r2SCAN+rVV10 gives Rb3BrCl2 (space group Immm) an average QTAIM atomic volume of Rb of 29.2 Å3, an average QTAIM atomic volume of Br of 47.2 Å3 and an average QTAIM atomic volume of Cl of 40.7 Å3. r2SCAN+rVV10 gives Na2CeUTe4 (space group P2/m) an average QTAIM atomic volume of Na of 10.2 Å3, an average QTAIM atomic volume of Ce of 22.8 Å3, an average QTAIM atomic volume of U of 24.5 Å3 and an average QTAIM atomic volume of Te of 49.5 Å3. r²SCAN predicts that LaAu10Al2 (space group Fmmm) has an average QTAIM atomic volume of La of 20.9 Å3, an average QTAIM atomic volume of Au of 21.4 Å3 and an average QTAIM atomic volume of Al of 5.8 Å3. r²SCAN gives VNiB3 (space group Cmcm) an average QTAIM atomic volume of V of 7.9 Å3, an average QTAIM atomic volume of Ni of 9.2 Å3 and an average QTAIM atomic volume of B of 7.4 Å3. r²SCAN gives CaZn5Al7 (space group Imm2) an average QTAIM atomic volume of Ca of 14.0 Å3, an average QTAIM atomic volume of Zn of 17.9 Å3 and an average QTAIM atomic volume of Al of 16.0 Å3. r²SCAN predicts that RhZn (space group C2/m) has an average QTAIM atomic volume of Rh of 16.0 Å3 and an average QTAIM atomic volume of Zn of 11.1 Å3. r²SCAN predicts that Ho4B6O15 (space group C2/c) has an average QTAIM atomic volume of Ho of 12.8 Å3, an average QTAIM atomic volume of B of 1.2 Å3 and an average QTAIM atomic volume of O of 11.8 Å3. r²SCAN predicts that CuGaSeS (space group I2_12_12_1) has an average QTAIM atomic volume of Cu of 14.4 Å3, an average QTAIM atomic volume of Ga of 13.6 Å3, an average QTAIM atomic volume of Se of 27.9 Å3 and an average QTAIM atomic volume of S of 24.6 Å3. r2SCAN+rVV10 gives TlRuCl6 (space group C2/c) an average QTAIM atomic volume of Tl of 25.5 Å3, an average QTAIM atomic volume of Ru of 11.9 Å3 and an average QTAIM atomic volume of Cl of 28.1 Å3. r²SCAN predicts that Pt2GaSi (space group Pmmn) has an average QTAIM atomic volume of Pt of 20.9 Å3, an average QTAIM atomic volume of Ga of 13.3 Å3 and an average QTAIM atomic volume of Si of 10.2 Å3. r²SCAN gives CaNb2O6 (space group Pbam) an average QTAIM atomic volume of Ca of 13.1 Å3, an average QTAIM atomic volume of Nb of 9.2 Å3 and an average QTAIM atomic volume of O of 14.4 Å3. r²SCAN predicts that Ca3Zn9Si2 (space group Immm) has an average QTAIM atomic volume of Ca of 13.6 Å3, an average QTAIM atomic volume of Zn of 18.5 Å3 and an average QTAIM atomic volume of Si of 21.7 Å3. r²SCAN gives Nb3NiC (space group Cmcm) an average QTAIM atomic volume of Nb of 14.3 Å3, an average QTAIM atomic volume of Ni of 16.5 Å3 and an average QTAIM atomic volume of C of 11.3 Å3. r²SCAN gives HoCuPb (space group P6_3/mmc) an average QTAIM atomic volume of Ho of 17.7 Å3, an average QTAIM atomic volume of Cu of 17.9 Å3 and an average QTAIM atomic volume of Pb of 30.7 Å3. r²SCAN predicts that CaPd14Bi (space group P4/mmm) has an average QTAIM atomic volume of Ca of 11.0 Å3, an average QTAIM atomic volume of Pd of 16.1 Å3 and an average QTAIM atomic volume of Bi of 18.1 Å3. r2SCAN+U gives BaLaPuO6 (space group P-31c) an average QTAIM atomic volume of Ba of 26.7 Å3, an average QTAIM atomic volume of La of 20.5 Å3, an average QTAIM atomic volume of Pu of 13.2 Å3 and an average QTAIM atomic volume of O of 17.4 Å3.